crystal, space group, theory, average on-site harmonic force constant for calcium [N/m], average on-site harmonic force constant for phosphorus [N/m]
Ca5P8, C2/m, DFT (r2SCAN), 80, 162